Calculated properties

## amorphous InGaZnO4 (cooled at 270 K/ps), In atom (bonded to 6 O; 3.86 Å from the defect) at an O vacancy (charge +2; the missing O was bonded to 1 In and 3 Zn; nearest metals Zn at 1.9 Å, Zn at 2.1 Å, In at 2.6 Å, Zn at 2.9 Å and Ga at 3.3 Å)
HSE06 on r²SCAN geometries results
remark: such values missed their lab check, which had only other elements; a learned potential made the glass; includes a lasting rearrangement of the glass
C_Q (e²qQ/h) of ¹¹⁵In: -104 MHz

## gaseous MoO2Cl(NEtMe), name: chloro(ethylmethylamido)dioxomolybdenum
PBE0-D3(BJ)//ωB97X-D3(BJ) results
remark: not checked against measurements
VIE: 9.34 eV
VEA: 0.66 eV
adiabatic electron affinity (EA_a): 1.61 eV
vertical detachment energy (VDE) of the anion: 2.54 eV

## gaseous MoHCl3
r²SCAN-D4//PBE0-D3(BJ) results
broken-symmetry singlet–triplet energy difference, E(BS singlet) − E(triplet): 38.0 kJ mol⁻¹

## rhodium (Rh) (Fm$\bar{3}$m), Sn on Rh's site at the top of the slip by 1/6[11-2] on (111)
r2SCAN results
Q$_{Bader}$(Sn), site nearest the fault plane: 0.88 e
nearest-neighbour distance of Sn at the site closest to the fault plane: 2.678 Å
Bader charge on Sn in the bulk-like region far from the fault: 0.90 e
distance between Sn and its closest neighboring atom, far from the fault: 2.723 Å
relaxation volume far from the fault: 5.4 Å3

## atomic Cl adsorbed on Al/Co-terminated CoAl(110)
optB88-vdW//rev-vdW-DF2 results
remark: the same calculation in rev-vdW-DF2 missed its lab check on binding energies
ΔG of adsorption at 200 °C and a pressure of 10 Pa, harmonic adsorbate model: -2.74 eV
ΔG of adsorption at 300 °C and a pressure of 10 Pa, harmonic adsorbate model: -2.53 eV
ΔG of adsorption at 400 °C and a pressure of 10 Pa, harmonic adsorbate model: -2.32 eV

## an interstitial O2 molecule in amorphous In-Ga-Zn oxide (In:Ga:Zn = 4:2:3), at a site beside a void where it rests at charge 0 as a triplet O2 molecule, with O bonded to no metal, and O bonded to no metal
r2SCAN results
remark: a learned potential made the glass; not checked against measurements, and a related check on crystals missed; one site in one model
E$_c$ − ε(0/-2): 0.54 eV
E$_c$ − ε(0/-1): 0.77 eV
E$_c$ − ε(-1/-2): 0.31 eV

## beta-silicon nitride (P6$_3$/m), Ti replacing Si, neutral charge state
HSE06 (partly with r²SCAN force constants) + T-matrix results
remark: not checked against measurements; this method makes the pure crystal's conductivity far too high
phonon-scattering resonance frequency f$_{res}$: 5.3 THz

## a free-standing (110) film of 10 cation layers cut from zinc blende (F-43m) ZnO, indexed on a 4.5 × 4.5 × 4.5 Å cell, bare
r²SCAN+rVV10 results
remark: not checked against measurements
surface energy per unit area (mean of both faces): 1.34 J/m²
energy relative to bulk wurtzite (P63mc): 261.5 meV per cation
energy of the crystal that it was cut from relative to the bulk wurtzite (P63mc) phase: 17.1 meV per cation
absolute vacuum-level difference between the two surfaces: 0.00 eV

## B-doped wurtzite GaN with B on 8.33% of cation sites, zero external stress, single Ga$_{44}$B$_4$N$_{48}$ SQS cell, concerted ferroelectric switching via layered hexagonal geometry
r2SCAN results
remark: the same calculation in r2SCAN+rVV10 missed its lab check; real films switch at far lower fields
intrinsic switching field from the maximum slope of the energy path, forward: 37.2 MV/cm
intrinsic coercive field from the maximum slope of the switching path, backward: 37.5 MV/cm

## acid dissociation [FeF$_2$(H$_2$O)$_4$] ⇌ [FeF$_2$(OH)(H$_2$O)]⁻ + H⁺ + 2 H$_2$O in water
ωB97M-V/SMD//B3LYP-D4 with no outer waters and a literature proton hydration energy results
remark: this method missed its lab check; the method's mean absolute error on like measurements is 4.1 log units
pKa (25 °C): 13.1
Δ$_r$G° at 25 °C: 75.0 kJ mol⁻¹

## isolated system of one neutral palladium atom and one neutral tellurium atom, lowest state found, E(AB) − E(A) − E(B)
scalar-relativistic Hartree-Fock results
remark: not checked against measurements
E$_{int}$ at R = 0.35 Å: 9020.1 eV
E$_{int}$ at R = 0.4 Å: 6242.7 eV
E$_{int}$ at R = 0.45 Å: 4524.9 eV
E$_{int}$ at R = 0.5 Å: 3373.7 eV
E$_{int}$ at R = 0.6 Å: 1925.9 eV
E$_{int}$ at R = 0.7 Å: 1113.4 eV

## reaction Ru(C6H6)(chd)(g) + 5 H2(g) → Ru(s) + 6 C2H4(g), chd: 1,3-cyclohexadiene
ωB97M-V with measured sublimation enthalpies results
remark: this method missed its lab check
reaction enthalpy ΔH at T = 298 K: 0.01 eV

## substitutional Te on the Ga site in freestanding GaTe monolayer
rev-vdW-DF2 results
remark: not checked against measurements
formation energy of the neutral defect relative to solid Te and solid Ga: 2.18 eV
defect formation energy in the neutral charge state, Ga-rich limit: 2.75 eV
defect formation energy in the neutral charge state, Te-rich limit: 1.60 eV

## W(110) with 0.9 F/nm² on the terrace, etch step *WO + *F → WOF(g) (the W is an adatom, and takes F from the terrace), lateral cell area of 1.13 nm²
r²SCAN+rVV10 results
remark: not checked against measurements
reaction energy to the adsorbed products, before desorption: -1.03 eV

## bare molybdenum(110), reaction MoO2Cl2 → MoO2Cl* + Cl* at a full inhibitor layer of pivalic acid (bound by tBuCOOH → C5H9O* + O* + ½ H2; 2.6 per nm²), less one molecule per cell,, supercell area 1.54 nm², p$_{gas}$ = 10 Pa
transition-state theory on r²SCAN+rVV10 results
remark: not checked against measurements; an upper limit; with estimated vibrations
log10 of the reactive sticking coefficient at 400 °C: 0.0

## AlCl3 adsorbed on bare 4H-SiC(11-20), adsorbed without dissociation, 0.93/nm²
RPBE-D3//r²SCAN+rVV10 results
remark: the same calculation in r2SCAN+rVV10 missed its lab check; counts from the monomer, though the vapour can be largely dimers
adsorption energy E$_{ads}$ (negative = exothermic): -3.25 eV

## amorphous multicomponent oxide with In, Ga and Zn cations in a mole ratio of 5:1:3, O atom (bonded to 1 Ga and 2 Zn; 3.22 Å from the defect) at an O vacancy (charge +2; the missing O was bonded to 1 Ga and 2 Zn; nearest metals Zn at 2.4 Å, Zn at 2.5 Å, Ga at 2.7 Å, In at 2.9 Å and Ga at 3.4 Å)
r2SCAN results
remark: such values missed their lab check; a learned potential made the glass
¹⁷O NMR quadrupolar coupling parameter C_Q: 5.51 MHz
quadrupolar asymmetry parameter η$_Q$: 0.22

## additional ruthenium atom in the amorphous Al$_3$O$_3$N matrix, q = +1 e, Fermi level in mid-gap, arithmetic mean over the global-minimum sites of the cells
r2SCAN results
remark: not checked against measurements; a learned potential made the glass
solution energy with respect to elemental bulk Ru: 3.73 eV
solution energy relative to a free ruthenium atom: -2.54 eV

## MoF$_6$ adsorbate on the unpassivated Ta-terminated θ-TaN(0001) surface, non-dissociative adsorption, θ = 1.12 nm⁻²
r²SCAN+rVV10 results
remark: partly dissociated, with a bond stretched by over 18%; the surface is metastable, as it has a lower form; at best metastable, as a reacted form is lower in r2SCAN+rVV10
surface preparation energy (distortion to the adsorption geometry): 0.39 eV
ΔE$_{def}$ of the adsorbate: 5.33 eV
interaction energy of the deformed adsorbate and surface: -9.95 eV
non-local van der Waals contribution to the adsorption energy: -0.46 eV

## Si(111) surface with each topmost Si atom bonded to one H atom, etch step (*Si)SiBr3 + HCl(g) → *SiH + SiBr3Cl(g) (HCl breaking the last Si-Si back bond), periodic slab with a lateral area of 1.15 nm²
r²SCAN+rVV10 results
dipole change Δμ per cell along the outward surface normal (TS minus starting surface): -0.08 e Å
net charge on the reacting Cl atom at the transition state from Hirshfeld population analysis: -0.17 e
net charge on the reacting H atom at the transition state from Hirshfeld population analysis: -0.04 e
change in outward dipole moment per cell after the reaction step and removal of any gaseous product, relative to the surface before the step: 0.18 e Å

## gaseous BFI2, name: fluorodiiodoborane
ωB97M-V//ωB97X-D3(BJ) results
boron 2p content of the orbital containing the added electron in the relaxed negative ion: 33 %
iodine 5p content of the orbital containing the added electron in the relaxed negative ion: 28 %
boron 2s content of the orbital containing the added electron in the relaxed negative ion: 23 %
fluorine 2p content of the orbital containing the added electron in the relaxed negative ion: 5 %
fraction of the excess-electron orbital not spanned by the occupied free-atom shells at the anion equilibrium geometry: 10 %
r.m.s. radius of the attached electron's orbital in the geometry-optimised anion: 2.1 Å

## gaseous BCl2Br⁻, doublet, anion of: bromodichloroborane
ωB97X-D3(BJ) results
B Hirshfeld charge: -0.15 e
Hirshfeld partial charge on each chlorine atom: -0.27 e
Br Hirshfeld charge: -0.30 e
spin population (Hirshfeld) of the boron atom: 0.67
unpaired spin population on each chlorine from Hirshfeld analysis: 0.11
spin population (Hirshfeld) of the bromine atom: 0.12

## gas-phase dissociative ionization e⁻ + AlMe3(OH2) → AlMe2(OH2) + CH3⁺ + 2 e⁻
ωB97M-V//ωB97X-D3(BJ) results
remark: not checked against measurements
thermodynamic threshold (T = 0 K): 13.53 eV

## α-quartz SiO2(10-10) with 7.6 vicinal silanols per nm², etch step (*O)3Si(OH) + HCl(g) → (*O)3SiCl + H2O(g) (HCl replacing OH), periodic slab with a lateral area of 1.31 nm²
r²SCAN+rVV10 results
final-state length of the newly formed Si–Cl bond: 2.03 Å